Calculations on the etch step (*C)3Si• + SF6(g) → (*C)3SiF + SF5(g) (the dangling bond taking F from SF6) on (0001) face of 4H-SiC with one hydrogen atom bonded to every surface silicon atom (0.98 nm² cell) with r2SCAN+rVV10 (remark: on the hexagonally stacked one of this polytype's two terraces) yield an interatomic distance between the newly bonded Si and F atoms in the product of 1.61 angstrom.